Compound; Space group; System; Theory; Remark; Result; experimental value
tetragonal Al4 As2 P1 Sb1; #82; biaxially strained by +1.6% in the (110) plane; r²SCAN; -; me* 0.29 m0; -
hexagonal Cu1 In1 O2; #194; fixed CuGaO2 cell; LDA; -; computed electronic band gap 1.1 eV; -
Hf2ZrNbO8; Pmm2; -1% biaxial strain in the (001) plane; PET-OMAD-S (machine-learned potential); -; "strain energy per atom 4.044 meV/atom; mean in-plane stress (negative in compression) -6.027 GPa"; -
monoclinic O4 Si1 Ti1; #3; -; GGA-PBEsol; doubtful; directionally averaged hole effective mass (harmonic mean) 2.198 m0; -
cubic perovskite PbTiO3; -; optimization started from an orthorhombic Pmmm cell; HSE03; -; computed electronic band gap 2.5 eV; -
tetragonal Fe4 Hf3 Si6; #139; -; GGA-PBE; -; atomic volume 14 Å³ per atom; -
ScLiZr2O6; I-42m; -; GGA-PBEsol; -; "crystallographic density Dx 4.446 g/cc; mean nearest-neighbor separation 2.140 Å; lattice constant a 5.474 Å; c 8.235 Å; average nearest-neighbor distance at the 20-coordinate Li site 3.085 Å"; -
hexagonal Si1 Ta1; #194; at 3 GPa; optB88-vdW; -; atomic volume 21 Å³ per atom; -
tetragonal Al1 Ga1 In2 N4; #82; strained +4.5% in shear between [100] and [001]; GGA-PBEsol; -; "mean nearest-neighbor separation 1.965 Å; shortest bond length from N to its first coordination sphere 1.885 Å; longest N bond length in the first coordination shell 2.168 Å"; -
GaS; -; sheet, -1.6% uniaxial strain along a shortest lattice vector; PW91; -; computed direct band gap 2.421 eV; -
trigonal Cs4 O6 Se1 W1; #143; -; LDA; -; atomic volume 24 Å³ per atom; -
orthorhombic Ge2 Ni1 Si2 V1; #22; -; SevenNet-0 (machine-learned potential); without LO-TO splitting; highest Γ-point phonon frequency 256 1/cm; -
CdSnS3; R3m; +1.5% uniaxial strain along [1-100]; PBE+D3(BJ); -; mean transverse strain ε_trans -0.549 %; -
TiRu; Pm-3m; on the lattice of ZrRu; GGA-PBE; -; DOS near EF (about ±0.2 eV) 0.293 states/eV per atom; -
trigonal Al1 Ga1 N2; #156; -; HSE06@PBE; -; computed electronic band gap 4.2 eV; -
orthorhombic Ge1 Si1; #51; strained +5.4% in shear between [010] and [100]; GW (G₀W₀@PBE); -; computed electronic band gap 0.5 eV; Si0.5Ge0.5 (alloy, amorphous): optical gap = 1.45 eV (film, hydrogenated a-Si,Ge:H, about 50 at.% Ge, glow discharge, Tauc plot)